Simulation summary

C$_{17}$H$_{15}$BrO (space group P2$_{1}$) | r2SCAN+rVV10 | main component V$_{zz}$ of the EFG tensor at O -16.1 ×10²¹ V/m² | electric field gradient asymmetry η at the oxygen nucleus 0.89 | O quadrupolar coupling constant C$_{Q}$ (absolute value) 9.94 MHz | highest pure quadrupole resonance frequency of oxygen 2.68 MHz | main component V$_{zz}$ of the EFG tensor at Br 73.6 ×10²¹ V/m² | electric field gradient asymmetry η at the bromine nucleus 0.08